At the PBEsol+DMFT level, ZrMo2SiC4 (P3m1) (-1% biaxial strain in the (10-10) plane) shows a highest long-lived on-site d-electron moment in the paramagnetic (PM) phase of 0.106 Bohr magnetons, a max. d-shell μ_inst of 1.716 Bohr magnetons and a mass enhancement m*/m of 1.048.